Computed values

Formula, Symmetry, Case, Theory, Remark, Result
sodium wolframate, Cmcm, -, B3LYP, -, calculated energy gap 6.34 eV
Si2CGe, P3m1, -, PBEsol, -, cell volume per atom 15.0 A^3/atom
SnGeSeTe, R3m, "+3% uniaxial strain along [0001], other dimensions held", MACE-MPA-0 (machine-learned potential), -, "energy relative to the unstrained structure 2.148 meV/atom; uniaxial stress (+ tensile, − compressive) 0.802 GPa"
dicopper oxide, Pn-3m, "(111) biaxial strain, ε_∥ = +3%, ε_⊥ = 0", PBE, -, mean in-plane normal stress in the tension-positive convention 6.061 GPa
Pb2SSe, P4/nmm, -, PET-OMat-S (machine-learned potential), doubtful: it includes the strain energy of another functional's geometry, enthalpy of formation -0.55 eV atom⁻¹
tetragonal YOCl, P4/nmm, +1.5% biaxial strain in the (110) plane, HSE06@PBE, -, calculated direct band gap 6.681 eV
Bi2Ga2As3Br3, -, sheet, rVV10, doubtful, IP 5.78 eV
Ba2ZrTiO6, I4mm, in the Pb2ZrTiO6 lattice, HSE06, -, calculated direct band gap 3.918 eV
Sb4Se5S, -, sheet, PBEsol, -, E_vac − E_CBM 4.75 eV
In4P3Sb, P3m1, -, PBE, -, cell volume per atom 28.8 A^3/atom
HgBa2Ca2Pd3O8, P4/mmm, -, PET-OMat-S (machine-learned potential), -, cell volume per atom 16.6 A^3/atom
cubic Rb3Bi, -, -0.75% uniaxial strain parallel to [111], PBE, -, cell volume per atom 47.5 A^3/atom